[PBEsol+DMFT] NiZrO3 (R-3, #148): maximum long-time d-shell magnetic moment in the paramagnetic phase = 1.882 μ_B, largest instantaneous d-electron local moment = 1.917 μ_B
[PET-MAD-S 1.6 (machine-learned potential)] Sn2Pb2SeTe3 (C2/m, #12) (remark: without LO-TO splitting): highest phonon wavenumber at q = 0 (without LO–TO splitting) = 114 cm-1
[rev-vdW-DF2] WVSTe3 (P3m1, #156): DOS within ~0.4 eV of EF = 0.445 states/eV per atom, spin polarization near the Fermi level = -11.50 %, largest atomic spin magnetic moment = 0.762 μ_B
[revTPSS] RbKLiSb (P-6m2, #187): directional harmonic mean hole mass ⟨1/mh*⟩⁻¹ = 0.664 m0
[DFT-r2SCAN] RuCuAl4 (C2/m, #12), +3% uniaxial strain parallel to [100]: longest center-to-vertex distance in the Cu coordination polyhedron = 3.135 Å, avg. transverse strain εT = -1.028 %
[DFT-PBEsol] Pd2PtHg2O8 (C2/m, #12): average volume per atom = 13.0 Å³ per atom
[DFT-r2SCAN] In2Ga2BSb5 (R3m): density ρ = 5.612 g/cc, mean nearest-neighbour (NN) spacing = 2.590 Å, cell parameter a = 4.340 Å, cell parameter along the c axis = 53.80 Å, mean first-shell distance ⟨R⟩ for the Sb site = 2.659 Å
[DFT-r2SCAN] Y3Pd2Mg (P4/mmm, #123), with the lattice vectors of Y3Pd2Al: computed E_gap = 0.00 eV
[DFT-r2SCAN] Ba2Pd3SiZn4 (C222, #21): formation energy from the elements = -0.45 eV per atom
[evGW@r2SCAN] In2Al3PAs4 (Imm2, #44), +1% equibiaxial strain in (001): computed E_gap = 1.91 eV
[SevenNet-l3i5 (machine-learned potential)] Sc2MoS (R-3m, #166): softest optical mode frequency at q = 0 (negative if unstable) = -81.74 cm-1
[DFT (LDA)] Mn2STe (I-42d) (remark: not the ground state; doubtful: it includes the strain energy of another functional's geometry): formation energy from the elements = 0.21 eV per atom
[DFT-PBEsol] Hf3PdCoAgAl3 (P-6): formation energy from the elements = -0.53 eV per atom
[BEEF-vdW] CaSn2Te3 (P-3m1, #164), +2% (0001) biaxial strain, out-of-plane dimension fixed: directional harmonic mean hole mass ⟨1/mh*⟩⁻¹ = 0.180 m0, E(ε) − E(0) = 6.569 meV/atom, average in-plane normal stress (+ tensile, − compressive) = 1.490 GPa
[DFT-r2SCAN] C13H11Br2N2Sb (Cm, #8), at a pressure of 4 GPa: static dielectric constant ε0 = 5.6
[PET-OMat-S (machine-learned potential)] Co2V2O7 (C2/c, #15): bulk modulus B0 = 79 GPa
[PET-OMat-S (machine-learned potential)] NbNi2Rh3Al2 (P3m1) (remark: without LO-TO splitting): highest phonon wavenumber at q = 0 (without LO–TO splitting) = 354 cm-1
[MACE-MPA-0 (machine-learned potential)] CaLaNi4Ge4 (P4/mmm, #123): softest optical mode frequency at q = 0 (negative if unstable) = 44.09 cm-1
[DFT-PBEsol] Mg2CdSnO4 (Imm2, #44): average volume per atom = 16.0 Å³ per atom
[DFT-r2SCAN] Sc2Zr3Co2 (C2/m): DOS within ~0.2 eV of EF = 1.082 states/eV per atom
[DFT-PBEsol] UPt (Cmcm, #63), +2.4% equibiaxial strain in (001) (remark: doubtful: a label or description may not fit the structure that was computed): largest atomic spin magnetic moment = 0.889 μ_B
[ωB97X] AsSe2 (C2/m, #12), at a pressure of 2 GPa: computed E_gap = 5.05 eV
[MS2] LaAlSe2 (Cm, #8), at a pressure of 1.5 GPa: median optical transition energy = 3.253 eV
[DFT-r2SCAN] Cu4MnTe4 (I-42m, #121): DOS within ~0.2 eV of EF = 0.457 states/eV per atom, spin polarization near the Fermi level = 26.19 %, shear modulus (VRH average) = 20.95 GPa, VRH Young's modulus = 55.92 GPa, elastic stiffness coefficient c11 = 72.84 GPa, elastic stiffness coefficient c12 = 47.14 GPa
[AM05] HfFeNi6 (P4/mmm, #123), uniaxially strained by +2% along [001], zero transverse strain: magnetic moment = 0.58 Bohr magnetons per atom
[DFT-PBEsol] InGaBi2 (C2/m, #12), +0.8% equibiaxial strain in (001): average volume per atom = 27.3 Å³ per atom
[TASK] MnTe (P42/mnm, #136), with the lattice vectors of ZnTe: magnetic moment = 2.50 Bohr magnetons per atom
[BEEF-vdW] MnAu4Mg3 (I4/mmm): magnetic moment = 0.52 Bohr magnetons per atom
[HSE06+D3(BJ)] NbSn2SSe5 (P3m1), at 3 GPa: computed E_gap = 0.00 eV
[EAM (force field)] TiZr3Pt4 (Pmmm, #47) (remark: without LO-TO splitting): highest phonon wavenumber at q = 0 (without LO–TO splitting) = 206 cm-1
[DFT-r2SCAN] NaFeAlH6 (P312, #149), +0.75% equibiaxial strain in (0001): average volume per atom = 8.9 Å³ per atom
[rVV10] C2H4Bi4 (Cc, #9): density ρ = 6.742 g/cc, mean nearest-neighbour (NN) spacing = 1.740 Å, cell parameter a = 5.312 Å, b-axis lattice constant = 16.53 Å, cell parameter along the c axis = 9.714 Å, angle β between the conventional lattice vectors a and c = 93.77 degrees